Calculated properties

diamond cubic Si in Fd-3m, substitutional Au neighboring Cr in an interstitial position, charge -1, spin 2, about Cs symmetry, nucleus: Si with 3 Si at 2.34 to 2.36 Å, 1 Au at 2.48 Å and 1 Cr at 2.68 Å, 2.68 Å from the atom with the most spin, mean of 2 alike by hybrid DFT (HSE06) (remark: sensitive to the k-mesh) -> net spin on the atom (in its Voronoi cell) -0.097 electrons, net s spin on the atom (in its PAW sphere) -0.015 electrons, net p spin on the atom (in its PAW sphere) -0.048 electrons, net d spin on the atom (in its PAW sphere) 0.004 electrons
gaseous Pt(OH)(Me-amd), name: (N,N'-dimethylacetamidinato)(hydroxo)platinum by ωB97M-V without VV10//ωB97X-D3(BJ) (remark: not checked against measurements) -> mean static electronic polarizability 16.2 Å³
attack of H3PO4(aq) that breaks the Si–N bond of Si(OH)3-NHSi(NH2)3 (a cluster representing silicon nitride), 3 further explicit waters, etchant at 1 mol/L, associative path by PBE0-D3(BJ)/SMD//B3LYP-D4 (remark: this method missed its lab check; ωB97M-V's Si-N barriers are far below those from measured etch rates) -> Gibbs energy barrier at 25 °C (largest rise from the reactants or any minimum reached first) 60.8 kJ/mol, log10 of the Eyring rate per bond in s⁻¹ (25 °C, 1 mol/L of etchant) 2.1
monoclinic HfO2(-111), initially bare, with 0.8 HF per nm² added, recoil ejection of HfF from the surface, kick along the outward normal to the group HfF as a whole with ligands that it shared with its neighbours, which has 6 Hf-O and 1 F-Hf bonds to the surface and whose Hf lies 1.71 Å below the highest atom, 1.31 nm² cell at 0 K, one trajectory after a recoil of 16.88 eV, the departing fragment being the kicked atoms with any ligands that hung on them, less any that have broken away by r2SCAN molecular dynamics (remark: may be off, as the trajectory didn't conserve energy well) -> force pulling the departing fragment back (at 162.01 fs) 2.14 eV/Å, force pulling the departing fragment back (at 229.96 fs) 1.64 eV/Å, force pulling the departing fragment back (at 333.13 fs) 0.66 eV/Å
(In, Ta) co-doped BaTiO3 perovskite (1 In and 1 Ta on Ti sites per 8 f.u.), lowest arrangement found, stress-free, space group Cm, pseudocubic axes a ≤ b ≤ c by DFT-LDA (remark: the same calculation in r2SCAN+rVV10 missed its lab check; the cell is polar, so this may be a frozen ferroelectric's response) -> soft-mode frequency along a 133 cm-1, soft-mode frequency along b 133 cm-1, soft-mode frequency along c 167 cm-1, soft-mode share of the ionic permittivity along a 0.12, soft-mode share of the ionic permittivity along b 0.12, soft-mode share of the ionic permittivity along c 0.26
a-In-Ga-O (cation ratio In:Ga = 1:2), O atom (neighbours Ga at 1.81 Å (which has 4 O), In at 2.08 Å (5 O), In at 2.26 Å (5 O); 2.54 Å from the defect) at an O vacancy (charge 0; the missing O was bonded to 2 In and 1 Ga; nearest metals Ga at 1.5 Å, In at 1.8 Å, In at 2.3 Å, Ga at 3.4 Å and Ga at 3.4 Å) by LAK with a full core hole on r2SCAN geometries (remark: such values missed their lab check; a learned potential made the glass) -> shift of the onset of the O K-edge absorption (relative to the same atom without the defect) -0.47 eV, shift of the centroid of the O K-edge absorption (relative to the same atom without the defect) -0.27 eV
a-Ga-Zn-O (cation ratio Ga:Zn = 1:1), O atom (bonded to 2 Ga and 1 Zn; 3.51 Å from the defect) at interstitial H (charge -1; as a hydroxyl; nearest metals Zn at 2.3 Å, Zn at 2.4 Å, Ga at 2.6 Å, Zn at 2.9 Å and Ga at 2.9 Å) by LAK on r2SCAN geometries (remark: such values missed their lab check; a learned potential made the glass; metals trap two of the electrons; includes a lasting rearrangement of the glass) -> quadrupole coupling C_Q of ¹⁷O 4.79 MHz
a-In–Ga–Zn–O with cation ratio In:Ga:Zn = 3:1:2, O atom (of those within 4 Å) whose 1s level changes most at an O vacancy (charge +2) by r2SCAN with half a core hole (remark: such values missed their lab check; a learned potential made the glass; some sites aren't minima in HSE06; some sites include a lasting rearrangement of the glass) -> shift of the centroid of the O K-edge absorption (relative to the same atom without the defect, mean over the 3 sites where it's bonded to 3 In) -0.02 eV, shift of the centroid of the O K-edge absorption (relative to the same atom without the defect, mean over the 3 sites where it's bonded to 1 In, 1 Ga and 1 Zn) -0.32 eV
bixbyite Y2O3, Y vacancy, on the Y site with 6 O neighbours at a mean 2.28 Å, net spin 1 μB at charge -2 and 0 μB at charge -3 by DD-r2SCAN (remark: one charge is never the lowest (negative U); the host also self-traps holes; from an extrapolated curve; such barriers missed their lab check, and real ones can be far lower) -> classical capture barrier from the configuration-coordinate curves (hole capture at charge -3) 0.30 eV
hydroxylated (101) face of α-cristobalite (SiO2) bearing 4.9 Q³ silanols per nm², etch step (*O)3Si(CH3) + H2O(g) → (*O)2Si(CH3)(OH) + *OH (H2O breaking the Si-O back bond), 1.63 nm² cell by r2SCAN+rVV10 -> zero-point correction to the adsorption energy before reaction 0.1 eV
GaF3(01-12) (5-fold-coordinated site), ligand transfer F* + SiCl3(CH3) → Cl* + SiFCl2(CH3), which hands Cl to a top Ga atom (originally bonded to 5 F), 2.01 nm² cell by HSE06-D3(BJ)//r2SCAN+rVV10 (remark: not checked against measurements; the ligand ends on another atom) -> reaction energy (from the most strongly bound state found to the separated products) 0.74 eV
one Pt adatom at the triangular-microfaceted B step of the Ru(0001) surface by transition-state theory on r2SCAN+rVV10 with PBEsol's prefactor (remark: this method missed its lab check on barriers; the program warned about an electronic state; the slab's magnetism may be an artefact) -> rate per path of descending the step by a hop (25 °C) 160000 s⁻¹, rate per path of descending the step by a hop (100 °C) 4e+06 s⁻¹, rate per path of descending the step by a hop (250 °C) 1.5e+08 s⁻¹, rate per path of descending the step by a hop (400 °C) 1.1e+09 s⁻¹
TiO2(101) (anatase, clean surface), ordered monolayer of the carboxylic acid C7H5F9O2 (R-COOH → RCOO* + H*, R = 1H,1H,2H,2H-perfluorohexyl, H* on a surface anion), 2.58 molecules per nm², 1 per cell by r2SCAN+rVV10 on rev-vdW-DF2 geometries (remark: this kind of calculation missed its lab check; such changes were mostly too negative) -> change in work function on coating (the step in the vacuum level, with no band bending) 0.06 eV
beta-Si3N4 in P63/m, C-on-Si substitution neighboring a C-on-Si substitution, net spin 0 μB at charge -2 and 1 μB at charge -3, in a metastable form at charge -2 by DD-r2SCAN (remark: it has rearranged away from the named sites; one charge is never the lowest (negative U); such values missed their lab check) -> vertical emission energy if radiative (electron capture at charge -2) 0.84 eV, vertical photoionization energy (electron release from charge -3) 4.71 eV, vertical emission energy if radiative (hole capture at charge -3) 2.24 eV, vertical photoionization energy (hole release from charge -2) 6.12 eV
clean In0.5Ga0.5As(110) surface, 1.46 nm² cell by r2SCAN+rVV10 (remark: the alloy is an ordered stand-in) -> highest occupied level of the slab's upper half (relative to vacuum) -5.14 eV, lowest unoccupied level of the slab's upper half (relative to vacuum) -4.00 eV
argutite (GeO2), As-on-Ge substitution neighboring an O vacancy, charge 0, spin 1/2, about Cs symmetry, nucleus: O with 2 Ge at 1.84 to 1.85 Å and 1 As at 2.00 Å, 3.49 Å from the atom with the most spin, mean of 2 alike by hybrid DFT (HSE06) (remark: this charge is never the stable one) -> principal ¹⁷O hyperfine value (smallest in size) -14.8 MHz, principal ¹⁷O hyperfine value (middle in size) -15.3 MHz, principal ¹⁷O hyperfine value (largest in size) -23.5 MHz, core-polarization part of the isotropic ¹⁷O hyperfine coupling 1.93 MHz
wurtzite GaN in P63mc, Fe on Ga's site next to interstitial Li, charge 0, Cs symmetry, local vibrational mode: the highest of 6 by DFT (r2SCAN) -> isotope shift of the harmonic wavenumber (⁶Li in place of ⁷Li at the defect's Li) 30.9 cm-1
MgO in Fm-3m, Li on Mg's site next to Na on Mg's site, charge 0, spin 1, about C2v symmetry, nucleus: Na with 6 O at 2.20 to 2.27 Å, part of the defect, 2.27 Å from the atom with the most spin by r2SCAN on HSE06 geometries (remark: HSE06, which gave the structure, may spread the hole too far) -> quadrupole coupling eQVzz/h of ²³Na -1.93 MHz, net spin on the atom (in its Voronoi cell) 0.000 electrons
interstitial O near the interface of amorphous HfO2 on amorphous InGaZn4O7, 0.1 Å into the amorphous HfO2 from interface 2, bonded to 1 O at charge +2, bonded to 2 Hf + 1 In at charge -2 by HISS (remark: one site in one model; the defect moves or rebonds away from this site; not converged with the cell's size; its depth differs with its charge; the same calculation in HSE06 missed its lab check) -> effective correlation energy U (charge -1) -1.96 eV
titanium in place of an molybdenum atom in amorphous Mo2C, mean over sites by DFT (r2SCAN) (remark: not checked against measurements; a learned potential made the glass) -> substitution energy (against bulk Ti and bulk Mo) -1.16 eV
O vacancy with added NH near the interface of SiO2 on the polar faces of 4H-SiC, 0.7 Å into the amorphous SiO2 from interface 2, the C face, (000-1), of 4H-SiC against SiO2 by DFT (r2SCAN) (remark: one site in one model; its rebonding leaves an atom further out short of a bond; not checked against measurements) -> binding energy (positive if bound) relative to a free NH radical (charge -1 before and after) 4.63 eV
interstitial O near the interface of amorphous Al2O3 on amorphous In3GaZn2O8, 1.4 Å into the amorphous Al2O3 from interface 2, bonded to 1 Al + 2 O at charge +2, bonded to 3 Al + 1 In at charge -2 by hybrid DFT (HSE06) (remark: one site in one model; this method missed its lab check) -> effective correlation energy U (charge +1) 0.22 eV, effective correlation energy U (charge 0) 1.50 eV
Si2N2O in Cmc21, C-on-N substitution neighboring a N-on-O antisite defect, charge +1, spin 1/2, about C1 symmetry, nucleus: C with 1 N at 1.48 Å and 3 Si at 1.83 to 2.02 Å, part of the defect, 1.48 Å from the atom with the most spin by hybrid DFT (HSE06) -> principal ¹³C hyperfine value (smallest in size) -20.8 MHz, principal ¹³C hyperfine value (middle in size) -23.2 MHz, principal ¹³C hyperfine value (largest in size) 62.5 MHz, core-polarization part of the isotropic ¹³C hyperfine coupling -30.4 MHz
reaction Cr(C2H4)(CO)5(g) + e⁻ → Cr(C2H4)(CO)4⁺(g) + CO(g) + 2e⁻ by r2SCAN-D4//ωB97X-D3(BJ) (remark: not checked against measurements; the double hybrid and the other functionals disagree; a ground state's spin is unsure) -> thermochemical threshold energy at 0 K 9.66 eV
trisilylamine adsorbed on hydroxylated bixbyite In2O3(111), with 3.4 bridging OH per nm², coverage 0.56 per nm², reacted: split into Si3NH8 (on O) and H (on O), 1 Si-H bond opened by RPBE-D3//r2SCAN+rVV10 (remark: not checked against measurements; electrons probably enter the slab's conduction band, so it's sensitive to the cell and method; other products may be lower) -> reactive adsorption energy from the gas (negative if exothermic) -2.15 eV
intermetallic Ni3Al in Pm-3m, interstitial P diffusion, on the way P takes a site of Ni and pushes that atom out, under 1 bar of P2, as if the solution stayed dilute and no compound formed by r2SCAN + harmonic transition-state theory (remark: not checked against measurements; run without spin, though r2SCAN would give the crystal moments; beyond the dilute limit, so only a formal value) -> log10 of the permeability in atoms/(m s) (100 °C) 1.0
pristine (-111) facet of m-ZrO2, N atom (bonded to 3 H, and to Zr of the surface; donating an H bond to O) of intact adsorbed NH3, coverage 0.75 per nm² by r2SCAN ΔSCF on r2SCAN+rVV10 geometries (remark: its lab check passed, but had no case like this) -> core-level N 1s binding energy (from the vacuum level of the adsorbate-free surface, calibrated to one measured line) 405.48 eV
diffusion of the pair of substitutional Ti and a vacancy on Ni sites along the Σ5 (310)[001] symmetric tilt grain boundary in CsCl-type NiAl by RPBE (remark: not checked against measurements; a path might leave an antisite behind; may depend on the cell's width; a lower path may exist) -> migration barrier (along [1-30]) 3.81 eV, migration barrier in the easiest direction minus the bulk's -0.76 eV, migration barrier in the easiest direction minus the bulk's, plus the segregation energy -2.48 eV
a-In-Zn-O (cation ratio In:Zn = 1:1), O atom (bonded to 3 In and 1 Zn at 2.02 to 2.37 Å), defect-free, quenched sample 6 by HSE06 on r2SCAN geometries (remark: such values missed their lab check; a learned potential made the glass) -> quadrupole coupling C_Q of ¹⁷O 3.32 MHz
N2O over fluorinated rutile SnO2(110) bearing F at 4.7 nm⁻² in terminal and 4.7 nm⁻² in bridging sites, coverage 0.78 per nm², intact by RPBE-D3//r2SCAN+rVV10 (remark: not checked against measurements; depends on the slab's thickness) -> adsorption energy (negative if bound) -0.19 eV
Al grain-boundary diffusion in the Σ = 11 (113)[1-10] symmetric tilt GB of FCC Ir by DFT (PBEsol) (remark: the same calculation in r2SCAN missed its lab check) -> energy of the substitutional Al above the most stable state of Al there 0.00 eV, energy of the pair of substitutional Al and a vacancy on Ir sites above the most stable state of Al there 1.53 eV
AlH(CH3)2(ads) → AlH(CH3)(ads) + CH3(ads) on Al/Cu-terminated θ CuAl2(101) by rev-vdW-DF2 (remark: it probably has a faster way to split) -> Al-C distance in the transition state (breaking bond) 2.48 Å, magnitude of the transition state's imaginary frequency (rigid slab) 50 cm-1, net Bader charge on the adsorbate in the transition state -0.26 e, zero-point correction to the forward barrier -0.01 eV